Simulation summary

At the HSE06 level, TiSn2SSe5 (space group P3m1) shows a calculated band gap of 0.7 eV.
According to MN12-SX, RhNa₂CsCl₆ (space group R3̄) has a calculated band gap of 4.3 eV.
At the HSE06 level, Fe₂LiSi (space group Fm3̄m) shows a calculated band gap of 0.0 eV.
According to LDA, Ba2CuO2F (space group R-3m) (+2% biaxial strain in the (0001) plane) has a calculated band gap of 2.1 eV.
According to DD-r²SCANH, Mg₃GeS₄ (space group I4̄2m) (using the Mg₃GeSe₄ cell parameters) has a calculated band gap of 3.0 eV.
At the PBEsol level, auric fluoride (space group R3̄m) shows a calculated band gap of 0.0 eV.
When WSi2 (hexagonal, P6222) is measured, the band gap is 0.4 eV (film, from temperature dependence of resistivity, resistivity versus temperature). According to TASK, beta-tungsten silicide (under uniaxial strain of +0.5% in the [11̄00] direction) has a calculated band gap of 0.2 eV.
According to PBEsol0, PtGeS (space group P2₁3) has a calculated band gap of 2.2 eV.
At the HSE06 level, Zn₂HgCdSe₄ (space group R3m) shows a calculated band gap of 1.0 eV.
At the HSE06 level, Hf₂PbSrO₆ (space group Imm2) (under uniaxial strain of +1% in the [001] direction) shows a calculated band gap of 4.6 eV.
According to HSE06, Ac₄SeS₃Br₄ (space group I4̄2m) has a calculated band gap of 3.8 eV.
According to HSE06, Sr4As2ClBr (space group P2/m) (-1% biaxial strain in the (100) plane) has a calculated band gap of 2.0 eV.